formula	space group	system	theory	remark	result
Ca2FeNbO6	P4/mmm, #123	-	DFT-PBE	-	volume 12.1 Å³ per atom
Si3C	R3m, #160	-3% [0001] uniaxial strain	PBE+D3(BJ)	doubtful	energy relative to the unstrained cell 6.888 meV/atom
lanthanum tantalate	P-4m2, #115	-	GW (G0W0@PBE)	-	calculated band gap 3.26 eV
ScBN2	P3m1, #156	-	DFT (LDA)	-	electron effective mass 0.99 electron masses
Sr3V2O5Br2	I4/mmm, #139	-	DFT-PBEsol	-	density 5.114 g/cm³; mean distance to the nearest neighbour 2.297 Å; lattice constant a 3.945 Å; lattice constant c 25.22 Å; mean distance from the V site to its 5 nearest neighbours 1.961 Å
ordered Sn0.25Si0.25Ge0.5	P-4m2, #115	ε = -3% along [100], all other strain components zero	PET-MAD-S 1.6 (machine-learned potential)	without LO-TO splitting	highest zone-center phonon 387 cm⁻¹
aluminum tantalate	C2/m, #12	biaxially strained by -3% in the (001) plane, cell otherwise fixed	DFT-PBEsol	-	calculated band gap 4.12 eV
GaAl3Sb4	Amm2	-	DFT-PBEsol	-	transverse speed of sound in a polycrystal 2.544 km/s; elastic Debye temperature 273.7 K